When a Zn atom (bonded to 4 O; 3.26 Å from the defect) at an O vacancy holding one H (charge +1; as H on metal; the missing O was bonded to 1 Ga and 3 Zn; nearest metals Zn at 2.0 Å, Zn at 2.2 Å, Ga at 2.3 Å, Zn at 2.7 Å and Zn at 3.3 Å) in amorphous In-Ga-Zn oxide (In:Ga:Zn = 2:1:2) is calculated with r2SCAN meta-GGA (remark: not checked against measurements; a learned potential made the glass; without the cell's charged background, about 0.2 eV higher per unit of positive charge; with the core hole its sign may differ), the initial-state Zn 1s binding-energy shift (relative to its element's mean in the defect-free film) is 0.14 eV and the initial-state Zn 1s binding-energy shift (relative to the same atom without the defect) is 0.29 eV.

When a Zn atom (bonded to 4 O; 3.39 Å from the defect) at an O vacancy with one H 3.7 Å away (charge -1; as H on metal; the missing O was bonded to 1 In, 1 Ga and 2 Zn; the metals nearest to the vacant site are Zn at 1.6 Å, In at 2.0 Å, In at 2.2 Å, Zn at 2.3 Å and Ga at 3.0 Å) in amorphous In-Ga-Zn-O (In:Ga:Zn = 4:2:3) is calculated with r2SCAN meta-GGA (remark: not checked against measurements; a learned potential made the glass; it may ionize in a larger cell; metals trap two of the electrons, and in HSE06 such forms are almost never as stable as charge +1; without the cell's charged background, about 0.2 eV higher per unit of positive charge; with the core hole its sign may differ), the initial-state Zn 1s binding-energy shift (relative to its element's mean in the defect-free film) is 0.24 eV and the initial-state Zn 1s binding-energy shift (relative to the same atom without the defect) is 0.01 eV.

When a Zn atom (neighbours O at 1.92, 1.93, 1.94 and 2.05 Å; nearest metal Ga at 2.97 Å) in a-Ga-Zn-O (cation ratio Ga:Zn = 2:1) (defect-free, quenched sample 8) is calculated with r2SCAN meta-GGA (remark: not checked against measurements; a learned potential made the glass), the initial-state Zn 1s binding-energy shift (relative to its element's mean in the defect-free film) is -0.17 eV.

We ran r2SCAN meta-GGA on a Zn atom (bonded to 4 O; 2.69 Å from the defect) at interstitial H (charge -1; as a hydroxyl; nearest metals Zn at 2.4 Å, Zn at 2.6 Å, Zn at 2.7 Å, Zn at 2.7 Å and Zn at 2.7 Å) in a-Ga-Zn-O (cation ratio Ga:Zn = 1:5) (remark: not checked against measurements; a learned potential made the glass; metals trap two of the electrons, and in HSE06 such forms are almost never as stable as charge +1; includes a lasting rearrangement of the glass; without the cell's charged background, about 0.2 eV higher per unit of positive charge; with the core hole its sign may differ) and found that its initial-state Zn 1s binding-energy shift (relative to its element's mean in the defect-free film) is -0.18 eV and its initial-state Zn 1s binding-energy shift (relative to the same atom without the defect) is -0.15 eV.

When a Zn atom (bonded to 4 O; 3.66 Å from the defect) at interstitial H (charge +1; as a hydroxyl; nearest metals Ga at 2.5 Å, Zn at 2.5 Å, Zn at 2.6 Å, In at 2.8 Å and Ga at 3.0 Å) in amorphous In-Ga-Zn-O (In:Ga:Zn = 1:2:1) is calculated with r2SCAN meta-GGA (remark: not checked against measurements; a learned potential made the glass; without the cell's charged background, about 0.2 eV higher per unit of positive charge; with the core hole its sign may differ), the initial-state Zn 1s binding-energy shift (relative to its element's mean in the defect-free film) is -0.46 eV and the initial-state Zn 1s binding-energy shift (relative to the same atom without the defect) is 0.00 eV.

When a Zn atom (bonded to 5 O; 3.20 Å from the defect) at an O vacancy with one H 2.2 Å away (charge -1; as H on metal; the missing O was bonded to 2 Ga and 1 Zn; the metals nearest to the vacant site are Ga at 1.6 Å, Zn at 1.7 Å, Ga at 2.7 Å, Zn at 3.1 Å and Zn at 3.2 Å) in amorphous In-Ga-Zn-O (In:Ga:Zn = 1:1:2) is calculated with r2SCAN meta-GGA (remark: not checked against measurements; a learned potential made the glass; metals trap two of the electrons, and in HSE06 such forms are almost never as stable as charge +1; includes a lasting rearrangement of the glass; without the cell's charged background, about 0.2 eV higher per unit of positive charge; with the core hole its sign may differ), the initial-state Zn 1s binding-energy shift (relative to its element's mean in the defect-free film) is 0.00 eV and the initial-state Zn 1s binding-energy shift (relative to the same atom without the defect) is 0.34 eV.

When a Zn atom (bonded to 4 O; 3.15 Å from the defect) at an O vacancy (charge 0; the missing O was bonded to 4 Zn; nearest metals Zn at 1.6 Å, Zn at 1.8 Å, Zn at 1.8 Å, Zn at 2.9 Å and Zn at 3.1 Å) in amorphous In-Ga-Zn-O (In:Ga:Zn = 1:3:6) is calculated with r2SCAN meta-GGA (remark: not checked against measurements; a learned potential made the glass; with the core hole its sign may differ), the initial-state Zn 1s binding-energy shift (relative to its element's mean in the defect-free film) is 0.10 eV and the initial-state Zn 1s binding-energy shift (relative to the same atom without the defect) is -0.19 eV.

We ran r2SCAN meta-GGA on a Zn atom (bonded to 4 O; to 5 O without the defect; 2.39 Å from the defect) at an O vacancy (charge 0; the missing O was bonded to 3 In and 2 Zn; nearest metals In at 1.5 Å, In at 2.3 Å, In at 2.4 Å, Zn at 2.4 Å and Zn at 2.5 Å) in amorphous In-Ga-Zn oxide (In:Ga:Zn = 4:1:1) (remark: not checked against measurements; a learned potential made the glass; with the core hole its sign may differ) and found that its initial-state Zn 1s binding-energy shift (relative to its element's mean in the defect-free film) is 0.20 eV and its initial-state Zn 1s binding-energy shift (relative to the same atom without the defect) is 0.45 eV.

When a Zn atom (bonded to 5 O; to 4 O without the defect; 3.59 Å from the defect) at interstitial H (charge -1; as H on metal; nearest metals Zn at 1.6 Å, Zn at 1.7 Å, Zn at 2.8 Å, Zn at 3.1 Å and Zn at 3.2 Å) in amorphous In-Zn oxide (In:Zn = 1:3) is calculated with r2SCAN meta-GGA (remark: not checked against measurements; a learned potential made the glass; usually not the lowest form at this charge; includes a lasting rearrangement of the glass; without the cell's charged background, about 0.2 eV higher per unit of positive charge; with the core hole its sign may differ), the initial-state Zn 1s binding-energy shift (relative to its element's mean in the defect-free film) is 0.31 eV and the initial-state Zn 1s binding-energy shift (relative to the same atom without the defect) is -0.14 eV.

We ran r2SCAN meta-GGA on a Zn atom (bonded to 4 O; 3.26 Å from the defect) at an O vacancy holding one H (charge -1; as H on metal; the missing O was bonded to 1 In and 2 Zn; nearest metals Zn at 1.2 Å, In at 1.8 Å, Zn at 2.0 Å, Zn at 3.2 Å and Zn at 3.3 Å) in amorphous In-Ga-Zn oxide (In:Ga:Zn = 2:1:3) (remark: not checked against measurements; a learned potential made the glass; it may ionize in a larger cell; metals trap two of the electrons, and in HSE06 such forms are almost never as stable as charge +1; without the cell's charged background, about 0.2 eV higher per unit of positive charge; with the core hole its sign may differ) and found that its initial-state Zn 1s binding-energy shift (relative to its element's mean in the defect-free film) is 0.27 eV and its initial-state Zn 1s binding-energy shift (relative to the same atom without the defect) is -0.04 eV.

When a Zn atom (neighbours O at 1.94, 2.03, 2.08, 2.11 and 2.16 Å; nearest metal Zn at 2.68 Å; 2.79 Å from the defect) at interstitial H (charge +1; as a hydroxyl; nearest metals Zn at 2.2 Å, In at 2.5 Å, In at 2.7 Å, Zn at 2.8 Å and Zn at 2.9 Å) in a-In-Zn-O (cation ratio In:Zn = 1:2) is calculated with r2SCAN meta-GGA (remark: not checked against measurements; a learned potential made the glass; without the cell's charged background, about 0.2 eV higher per unit of positive charge; with the core hole its sign may differ), the initial-state Zn 1s binding-energy shift (relative to its element's mean in the defect-free film) is -0.07 eV and the initial-state Zn 1s binding-energy shift (relative to the same atom without the defect) is -0.27 eV.

When a Zn atom (bonded to 5 O; 3.74 Å from the defect) at interstitial H (charge -1; as H on metal; nearest metals Zn at 1.7 Å, In at 1.9 Å, Zn at 2.7 Å, Zn at 2.8 Å and Zn at 3.0 Å) in amorphous In-Zn oxide (In:Zn = 1:5) is calculated with r2SCAN meta-GGA (remark: not checked against measurements; a learned potential made the glass; usually not the lowest form at this charge; includes a lasting rearrangement of the glass; without the cell's charged background, about 0.2 eV higher per unit of positive charge; with the core hole its sign may differ), the initial-state Zn 1s binding-energy shift (relative to its element's mean in the defect-free film) is -0.01 eV and the initial-state Zn 1s binding-energy shift (relative to the same atom without the defect) is -0.14 eV.

We ran r2SCAN meta-GGA on a Zn atom (neighbours O at 1.90, 1.94, 2.03 and 2.18 Å; nearest metal In at 2.77 Å; 2.93 Å from the defect) at interstitial H (charge +1; as a hydroxyl; nearest metals Zn at 2.5 Å, Zn at 2.5 Å, Zn at 2.5 Å, In at 2.7 Å and In at 2.8 Å) in a-In-Zn-O (cation ratio In:Zn = 1:1) (remark: not checked against measurements; a learned potential made the glass; includes a lasting rearrangement of the glass; without the cell's charged background, about 0.2 eV higher per unit of positive charge; with the core hole its sign may differ) and found that its initial-state Zn 1s binding-energy shift (relative to its element's mean in the defect-free film) is 0.95 eV and its initial-state Zn 1s binding-energy shift (relative to the same atom without the defect) is 0.72 eV.

When a Zn atom (bonded to 5 O; 2.57 Å from the defect) at interstitial H (charge -1; as a hydroxyl; nearest metals Ga at 2.3 Å, Zn at 2.4 Å, Zn at 2.5 Å, Zn at 2.6 Å and In at 2.6 Å) in InGaZnO4 quenched into the amorphous state at 3 K ps⁻¹ is calculated with r2SCAN meta-GGA (remark: not checked against measurements; a learned potential made the glass; it may ionize in a larger cell; metals trap two of the electrons, and in HSE06 such forms are almost never as stable as charge +1; without the cell's charged background, about 0.2 eV higher per unit of positive charge; with the core hole its sign may differ), the initial-state Zn 1s binding-energy shift (relative to its element's mean in the defect-free film) is -0.26 eV and the initial-state Zn 1s binding-energy shift (relative to the same atom without the defect) is 0.18 eV.

We ran r2SCAN meta-GGA on a Zn atom (with a share of the trapped electrons; neighbours O at 1.98, 2.02 and 2.06 Å; nearest metal In at 2.55 Å; 1.66 Å from the defect) at an O vacancy holding one H (charge -1; as H on metal; the missing O was bonded to 2 In and 2 Zn; nearest metals Zn at 1.7 Å, In at 1.9 Å, Zn at 2.2 Å, In at 2.4 Å and Zn at 3.3 Å) in amorphous In-Ga-Zn-O (In:Ga:Zn = 3:1:1) (remark: not checked against measurements; a learned potential made the glass; it may ionize in a larger cell; metals trap two of the electrons, and in HSE06 such forms are almost never as stable as charge +1; without the cell's charged background, about 0.2 eV higher per unit of positive charge; with the core hole its sign may differ) and found that its initial-state Zn 1s binding-energy shift (relative to its element's mean in the defect-free film) is 0.61 eV and its initial-state Zn 1s binding-energy shift (relative to the same atom without the defect) is 0.38 eV.

When a Zn atom (bonded to 4 O; 3.66 Å from the defect) at an O vacancy holding two H (charge +2; as one H on metal and a hydroxyl; the missing O was bonded to 1 In and 2 Zn; nearest metals Zn at 1.7 Å, In at 2.1 Å, Zn at 2.5 Å, In at 3.4 Å and In at 3.5 Å) in a-In-Zn-O (cation ratio In:Zn = 2:1) is calculated with r2SCAN meta-GGA (remark: not checked against measurements; a learned potential made the glass; without the cell's charged background, about 0.2 eV higher per unit of positive charge; with the core hole its sign may differ), the initial-state Zn 1s binding-energy shift (relative to its element's mean in the defect-free film) is -0.15 eV and the initial-state Zn 1s binding-energy shift (relative to the same atom without the defect) is 0.10 eV.

We ran r2SCAN meta-GGA on a Zn atom (bonded to 5 O; 3.99 Å from the defect) at an O vacancy (charge 0; the missing O was bonded to 2 Ga and 1 Zn; nearest metals Ga at 1.5 Å, Ga at 1.5 Å, Zn at 2.0 Å, Ga at 2.9 Å and Zn at 3.5 Å) in amorphous In-Ga-Zn-O (In:Ga:Zn = 1:3:2) (remark: not checked against measurements; a learned potential made the glass; with the core hole its sign may differ) and found that its initial-state Zn 1s binding-energy shift (relative to its element's mean in the defect-free film) is -0.01 eV and its initial-state Zn 1s binding-energy shift (relative to the same atom without the defect) is 0.06 eV.

We ran r2SCAN meta-GGA on a Zn atom (bonded to 4 O; 3.27 Å from the defect) at an O vacancy (charge +2; the missing O was bonded to 1 Ga and 2 Zn; nearest metals Zn at 2.1 Å, Zn at 2.1 Å, Ga at 2.5 Å, Zn at 2.9 Å and Zn at 3.3 Å) in a-Ga-Zn-O (cation ratio Ga:Zn = 1:2) (remark: not checked against measurements; a learned potential made the glass; includes a lasting rearrangement of the glass; without the cell's charged background, about 0.2 eV higher per unit of positive charge; with the core hole its sign may differ) and found that its initial-state Zn 1s binding-energy shift (relative to its element's mean in the defect-free film) is -0.07 eV and its initial-state Zn 1s binding-energy shift (relative to the same atom without the defect) is -0.74 eV.

When a Zn atom (bonded to 4 O; 3.32 Å from the defect) at an O vacancy holding one H (charge -1; as H on metal; the missing O was bonded to 2 In and 2 Zn; nearest metals Zn at 2.0 Å, In at 2.0 Å, Zn at 2.2 Å, In at 2.4 Å and Zn at 3.1 Å) in amorphous In-Ga-Zn-O (In:Ga:Zn = 5:1:6) is calculated with r2SCAN meta-GGA (remark: not checked against measurements; a learned potential made the glass; it may ionize in a larger cell; metals trap two of the electrons, and in HSE06 such forms are almost never as stable as charge +1; without the cell's charged background, about 0.2 eV higher per unit of positive charge; with the core hole its sign may differ), the initial-state Zn 1s binding-energy shift (relative to its element's mean in the defect-free film) is 0.22 eV and the initial-state Zn 1s binding-energy shift (relative to the same atom without the defect) is 0.00 eV.

When a Zn atom (bonded to 4 O; 3.64 Å from the defect) at an O vacancy with one H 3.4 Å away (charge -1; as H on metal; the missing O was bonded to 1 Ga and 2 Zn; the metals nearest to the vacant site are Zn at 1.6 Å, Zn at 1.7 Å, Zn at 2.1 Å, Zn at 2.2 Å and Zn at 3.3 Å) in amorphous In-Ga-Zn oxide (In:Ga:Zn = 1:1:4) is calculated with r2SCAN meta-GGA (remark: not checked against measurements; a learned potential made the glass; it may ionize in a larger cell; metals trap two of the electrons, and in HSE06 such forms are almost never as stable as charge +1; includes a lasting rearrangement of the glass; without the cell's charged background, about 0.2 eV higher per unit of positive charge; with the core hole its sign may differ), the initial-state Zn 1s binding-energy shift (relative to its element's mean in the defect-free film) is 0.16 eV and the initial-state Zn 1s binding-energy shift (relative to the same atom without the defect) is -0.16 eV.

When a Zn atom (neighbours O at 1.86, 1.87, 2.11 and 2.42 Å; nearest metal Ga at 2.81 Å; 2.44 Å from the defect) at an O vacancy (charge +2; the missing O was bonded to 2 Ga and 1 Zn; nearest metals Ga at 1.8 Å, Zn at 2.4 Å, Ga at 2.5 Å, Ga at 3.2 Å and Ga at 3.5 Å) in a-Ga-Zn-O (cation ratio Ga:Zn = 5:1) is calculated with r2SCAN meta-GGA (remark: not checked against measurements; a learned potential made the glass; without the cell's charged background, about 0.2 eV higher per unit of positive charge; with the core hole its sign may differ), the initial-state Zn 1s binding-energy shift (relative to its element's mean in the defect-free film) is 1.06 eV and the initial-state Zn 1s binding-energy shift (relative to the same atom without the defect) is 1.05 eV.

We ran r2SCAN meta-GGA on a Zn atom (bonded to 4 O; 3.47 Å from the defect) at interstitial H (charge -1; as H on metal; nearest metals In at 1.8 Å, In at 1.9 Å, Zn at 2.7 Å, Zn at 3.0 Å and In at 3.2 Å) in amorphous In-Ga-Zn-O (In:Ga:Zn = 2:1:1) (remark: not checked against measurements; a learned potential made the glass; usually not the lowest form at this charge; without the cell's charged background, about 0.2 eV higher per unit of positive charge; with the core hole its sign may differ) and found that its initial-state Zn 1s binding-energy shift (relative to its element's mean in the defect-free film) is -0.18 eV and its initial-state Zn 1s binding-energy shift (relative to the same atom without the defect) is -0.67 eV.

We ran r2SCAN meta-GGA on a Zn atom (bonded to 4 O; 2.50 Å from the defect) at an O vacancy holding two H (charge 0; as two H on metals; the missing O was bonded to 2 Ga and 1 Zn; nearest metals Ga at 1.8 Å, Zn at 2.0 Å, Zn at 3.0 Å, Zn at 3.1 Å and Ga at 3.2 Å) in amorphous Ga-Zn oxide (Ga:Zn = 1:1) (remark: not checked against measurements; a learned potential made the glass; includes a lasting rearrangement of the glass; with the core hole its sign may differ) and found that its initial-state Zn 1s binding-energy shift (relative to its element's mean in the defect-free film) is 0.40 eV and its initial-state Zn 1s binding-energy shift (relative to the same atom without the defect) is 0.34 eV.

We ran r2SCAN meta-GGA on a Zn atom (bonded to 4 O; 3.37 Å from the defect) at interstitial H (charge +1; as a hydroxyl; nearest metals Ga at 2.4 Å, Zn at 2.5 Å, In at 2.6 Å, In at 2.8 Å and Zn at 3.4 Å) in amorphous In-Ga-Zn-O (In:Ga:Zn = 1:4:1) (remark: not checked against measurements; a learned potential made the glass; without the cell's charged background, about 0.2 eV higher per unit of positive charge; with the core hole its sign may differ) and found that its initial-state Zn 1s binding-energy shift (relative to its element's mean in the defect-free film) is 0.41 eV and its initial-state Zn 1s binding-energy shift (relative to the same atom without the defect) is 0.13 eV.